{"formula": "HfO2:Sc (Pca2₁, 6.25% cation-site substitution, 1.56% of O sites vacant for charge balance)", "case": "(111) film at -2% biaxial strain, one quasi-random Hf30Sc2O63 cell, uniform polarization reversal through the tetragonal structure", "xc": "PBEsol", "remark": "not checked against measurements; the tetragonal structure is no minimum here, so the path may pass by others", "energy barrier for polarization reversal [meV per formula unit]": 51.2, "E_reversed − E_initial (dopants fixed in place) [meV per formula unit]": 2.6, "c-axis spontaneous polarization, half the polarization change on switching [μC/cm²]": 53.9}
{"formula": "initially bare Si(100), with buckled dimers (p(2×2)), after adding 13.5 F per nm²", "case": "one impact of a neutral 50 eV Ar atom, incident along the normal, aimed at a point 0.1 Å from the highest Si atom, on a line that passes 1.30 Å from F 0.8 Å above the top and 1.50 Å from F 0.6 Å above the top, slab at 0 K, at the moment of the greatest force on the projectile", "xc": "r2SCAN molecular dynamics", "remark": "one trajectory, not a mean", "net force on the projectile [eV/Å]": 82.0, "d(projectile–nearest Si) [angstrom]": 1.36, "E_kin,proj [eV]": 10.06}
{"formula": "amorphous In-Zn oxide (In:Zn = 5:1)", "case": "O atom (neighbours In at 2.06 Å (which has 4 O), In at 2.12 Å (5 O), In at 2.15 Å (6 O); 2.56 Å from the defect) at an O vacancy with one H 2.3 Å away (charge 0; as H on metal; the missing O was bonded to 3 In; the metals nearest to the vacant site are In at 1.9 Å, In at 2.1 Å, In at 2.2 Å, In at 2.9 Å and In at 3.3 Å)", "xc": "HSE06 on r2SCAN geometries", "remark": "a learned potential made the glass; it may ionize in a larger cell; this form is never the stable one in HSE06", "N_s↑ − N_s↓ in the atom's PAW sphere [electrons]": 0.008, "p component of the local spin magnetization in the PAW sphere [electrons]": 0.078}
{"formula": "4H-SiC", "sg": "P63mc", "case": "Si on C's site next to a vacancy of C, in its lowest form at each charge", "xc": "DD-r2SCAN", "remark": "not checked against measurements", "relaxation volume ΔV_rel of the 0 charge state [Å3]": 12.8, "formation energy sensitivity to equibiaxial tensile strain in the (001) plane for the defect with charge 0, ∂E_form/∂ε [meV/%]": -377, "rate of change of the formation energy with uniaxial-stress tensile strain along [100], q = 0, lowest value over orientations [meV/%]": -221, "strain derivative of the defect formation energy for uniaxial stress along [100] (tensile strain positive), charge state 0, maximum over defect orientations [meV/%]": -9}
{"formula": "bilayer of WSiGeN4 (N-Si-N-W-N-Ge-N from the bottom) midway between AbBcBbA BcCaCcB and AbBcBbA CaAbAaC stacking", "case": "sites lettered from the bottom, anions in capitals", "xc": "HSE06-D3(BJ) on r2SCAN+rVV10 geometries", "remark": "not checked against measurements; sensitive to the layer spacing, which this method didn't relax", "total energy relative to AbBcBbA BcCaCcB stacking [meV per unit cell]": 16.26}
{"formula": "ordered Hf0.5Zr0.5O2", "sg": "No. 7", "case": "Y replacing Zr neighboring Al replacing Zr, polar orthorhombic phase, Hf and Zr in alternate (001) planes, charge 0, atom: O with 1 O at 1.50 Å, 1 Al at 1.88 Å and 1 Hf at 2.31 Å, 1.9 Å from the defect", "xc": "PBEsol ΔSCF on r2SCAN geometries", "remark": "such values missed their lab check; less sure, as charge may have moved towards the hole", "O 1s BE shift referenced to the same crystallographic site in the pristine host [eV]": 2.60, "O 1s core-level binding energy shift relative to the average over O sites in the perfect crystal [eV]": 2.38}
{"formula": "bare InP(110)", "case": "etch step Br2(g) → Br (on 1 In) + Br (on 1 P) (Br2 breaking its Br-Br bond), 1.47 nm² cell", "xc": "transition-state theory on HSE06-D3(BJ)//r2SCAN+rVV10", "remark": "not checked against measurements; the saddle may be that of another motion", "log10(k/s⁻¹) from the adsorbed state at 25 °C": 10.6, "log10(k/s⁻¹) from the adsorbed state at 250 °C": 11.3, "log10(k/s⁻¹) from the adsorbed state at 600 °C": 11.7}
{"formula": "CaTiO3/CaHfO3 superlattice (perovskite structure, (111) orientation)", "case": "2 and 2 cation planes in turn, stress-free, space group Pc", "xc": "HSE06 on r2SCAN+rVV10 geometries", "remark": "not checked against measurements", "calculated band gap E_g [eV]": 4.51}
{"formula": "(101) face of alpha-cristobalite (SiO2) bearing 4.9 NH2 groups per square nanometer", "case": "C atom (in C6H18N3Sn; bonded to 3 H and N; one of 6 alike) of the adsorbed product of the step N-H* + Sn(NMe2)4 → N-Sn(NMe2)3* + HNMe2, coverage 0.61 per nm²", "xc": "r2SCAN on r2SCAN+rVV10 geometries", "remark": "one of several forms of this termination; the surface is metastable, as it has a lower form; the product may have lower forms", "atoms-in-molecules (AIM) charge on C in the ground state [e]": 0.39, "Bader charge of C with the core hole (hole charge included) [e]": -0.76, "Bader electron gain ΔN of the adsorbate in response to core ionization (overestimates the transferred charge)": 0.09, "CLS_max − CLS_min for C 1s over like atoms (initial state) [eV]": 0.26}
{"formula": "adsorbate-free Co(0001)", "case": "C atom (bonded to 2 H, C and Al; C-C 1.53 Å, C-Al 1.98 Å) of intact adsorbed AlEt3, coverage 1.19 per nm²", "xc": "r2SCAN ΔSCF on r2SCAN+rVV10 geometries", "remark": "its lab check passed, but had no case like this; partly dissociated, with a bond stretched by over 18%; at best metastable, as a reacted form is lower", "C 1s binding energy (referenced to the Fermi level, calibrated to one measured line) [eV]": 283.36}
{"formula": "IGZO", "sg": "No. 10", "case": "F in an interstitial position neighboring Mg replacing Zn, with its cations ordered, net spin 1 μB at charge 0 and 0 μB at charge -1", "xc": "HSE06", "remark": "the same atoms are lower as another defect", "ΔQ (0/-1) [amu^½ Å]": 5.34, "largest atomic displacement between the 0 and -1 charge states [angstrom]": 0.57}
{"formula": "ceria (CeO2)", "case": "C replacing O", "xc": "DD-RSH-CAM", "remark": "r2SCAN misplaces the host's 4f levels", "(+/2-) transition level above the valence band [eV]": 3.55, "(+/2-) transition level below the conduction band [eV]": 1.58}
{"formula": "the aqueous cleavage of the Y-O bond of Y(OH)F(H2O)-OY(OH)2(H2O) (a cluster model of Y2O3) by water", "case": "3 further explicit waters, in pure water, hydrolysis", "xc": "LC-ωPBE-D3(BJ)/SMD//B3LYP-D4", "remark": "this method missed its lab check; the metal has fewer neighbors than in many solids, so may react far more easily than its film; the metal may hold too few waters; ωB97M-V's barriers on metals are below measured ones; forms with a further bridge, which can be much lower, were left out", "largest free energy barrier at 25 °C measured from the reactants or any preceding minimum [kJ mol⁻¹]": 34.6, "per-bond log10 TST rate (rate in s⁻¹) in water alone at T = 25 °C": 6.7}
{"formula": "Ga2O3 with an amorphous structure", "case": "Ga atom (neighbours O at 1.89, 1.92, 2.09 and 2.09 Å; nearest metal Ga at 3.05 Å; 1.76 Å from the defect) with the most spin in its sphere at an O vacancy with one H 2.5 Å away (charge 0; as H on metal; the missing O was bonded to 3 Ga; the metals nearest to the vacant site are Ga at 1.8 Å, Ga at 1.8 Å, Ga at 2.5 Å, Ga at 3.1 Å and Ga at 3.4 Å)", "xc": "LAK on r2SCAN geometries", "remark": "not checked against measurements; a learned potential made the glass; the isotropic part lacks core polarization; this form is never the stable one in HSE06", "⁶⁹Ga isotropic hyperfine coupling constant [MHz]": 2729, "smallest-magnitude principal value of the ⁶⁹Ga hyperfine tensor [MHz]": 2663, "⁶⁹Ga HFC tensor principal value of intermediate magnitude [MHz]": 2668, "largest-magnitude principal value of the ⁶⁹Ga hyperfine tensor [MHz]": 2855}
{"formula": "TiN(100) (clean surface)", "case": "surface Ti atom (bonded to H and 5 N; 0.1 Å below the adsorbate-free surface's top heavy atom; one of 2 alike) beside intact adsorbed SiH3Cl, coverage 0.86 per nm²", "xc": "RPBE ΔSCF on r2SCAN+rVV10 geometries", "remark": "its lab check passed, but had no case like this; at best metastable, as a reacted form is lower", "Ti 2p3/2 CLS relative to the substrate component [eV]": -0.02}
{"formula": "reaction Ru(CH2CHCHCH2)(PhEt)* → Ru(PhEt)* + CH2CHCHCH2* on Ru(0001) precovered with 5.0 O per nm²", "case": "1.59 nm² cell, PhEt: ethylbenzene", "xc": "harmonic transition-state theory on RPBE//rev-vdW-DF2", "remark": "the barrier may be far too high, as the path may not begin at the reactant's lowest pose; DFT didn't follow the whole path; may be too fast, as any rise to the separated fragments isn't counted", "log10 of the reactive sticking coefficient at 300 °C, neglecting site blocking by the layer": -17.6}
{"formula": "gallium substituting for aluminum near the interface of amorphous Al2O3 on amorphous In3GaZn2O8", "case": "0.3 Å into the amorphous In3GaZn2O8 from interface 1, at a site bonded to 5 O, Fermi level at the VBM of amorphous In3GaZn2O8, against α-Ga and fcc Al", "xc": "HISS", "remark": "one site in one model; a hybrid's energy for a metal is a doubtful reference; not checked against measurements", "formation energy, charge state 0 [eV]": 3.07}
{"formula": "the gas-phase silylation Rh(MeCp)(chd) + SiH4 → Rh(SiH3)(chd) + MeCpH", "case": "MeCpH: 1-methylcyclopentadiene, chd: 1,3-cyclohexadiene", "xc": "PBE0-D3(BJ)//ωB97X-D3(BJ)", "remark": "not checked against measurements; the saddle lies below the separated products; part of the path wasn't followed, so the barrier may be higher; a far lower saddle may exist", "singlet TS enthalpy relative to isolated reactants (T = 298 K) [kJ mol⁻¹]": 106.5}
{"formula": "adsorbate-free Mo(110)", "case": "band of the in-plane vibration of H bonded to three Mo (mixed with the bend of CH bonded to two C and Mo; the higher in wavenumber of 2 such; one mode per cell) at the reacting site after the step C5H5* → C5H4* + H* (earlier: Cp is adsorbed alone), 1.1 nm² cell", "xc": "rev-vdW-DF2", "remark": "not checked against measurements; the product may have lower forms", "surface-normal component of the infrared intensity per cell [km/mol]": 0.5}
{"formula": "one HCl molecule on free-standing graphene with a 16-atom hole (four rings, fused as in pyrene) whose 10 rim atoms are replaced by O", "xc": "RPBE-D3(0) on r2SCAN+rVV10 geometries", "remark": "r2SCAN+rVV10 missed its lab check on the few such cases measured", "energy of physisorption (negative if energetically favourable) [eV]": -0.184}
{"formula": "amorphous In-Ga-O with In:Ga = 2:1", "case": "O atom (bonded to 4 In at 2.11 to 2.25 Å), defect-free, quenched sample 5", "xc": "LAK on r2SCAN geometries", "remark": "such values missed their lab check; a learned potential made the glass", "C_Q(¹⁷O) [MHz]": -2.15}
{"formula": "amorphous In-Ga-O with In:Ga = 1:2", "case": "O atom (bonded to 1 In and 2 Ga; 3.87 Å from the defect) at interstitial H (charge -1; as a hydroxyl; nearest metals Ga at 2.3 Å, Ga at 2.4 Å, Ga at 2.6 Å, Ga at 3.0 Å and In at 3.3 Å)", "xc": "r2SCAN", "remark": "such values missed their lab check; a learned potential made the glass; metals trap two of the electrons, and in HSE06 such forms are almost never as stable as charge +1", "C_Q(¹⁷O) [MHz]": 4.46, "asymmetry η_Q of the quadrupole coupling tensor": 0.87}
{"formula": "Ta", "sg": "P42/mnm", "case": "B trapped at a vacancy, the lowest of the inequivalent Ta sites, vacancies in equilibrium, under 1 bar each of B2H6 and H2, if no compound forms", "xc": "r2SCAN+rVV10 on rescaled r2SCAN geometries", "remark": "not checked against measurements", "log₁₀ c_eq (dissolved B atoms per host atom, T = 100 °C)": -4.7}
{"formula": "non-crystalline In–Ga–Zn oxide with [In]:[Ga]:[Zn] = 1:3:2", "case": "Zn atom (bonded to 4 O; 3.89 Å from the defect) at an O vacancy with one H 2.1 Å away (charge -1; as H on metal; the missing O was bonded to 1 In, 1 Ga and 1 Zn; the metals nearest to the vacant site are Zn at 1.5 Å, Ga at 1.6 Å, In at 2.4 Å, Ga at 3.1 Å and Zn at 3.3 Å)", "xc": "r2SCAN", "remark": "such values missed their lab check; a learned potential made the glass; the structure isn't a minimum in HSE06; metals trap two of the electrons, and in HSE06 such forms are almost never as stable as charge +1", "⁶⁷Zn C_Q [MHz]": 20.1, "asymmetry η_Q of the quadrupole coupling tensor": 0.18}